Computed values

Crystal; Space group; Functional; Highest phonon frequency [cm-1]; Highest longitudinal phonon frequency at gamma [cm-1]; Mean phonon frequency [cm-1]; Debye temperature of the mean phonon frequency [K]; Widest phonon gap [cm-1]; Zero point energy [meV/atom]
GeTa2O6; Cc; r2SCAN meta-GGA; 959; 944; 357; 684; 0; 66.3
Ba3OS2; P-3m1; r²SCAN+rVV10; 331; 331; 138; 265; 0; 25.7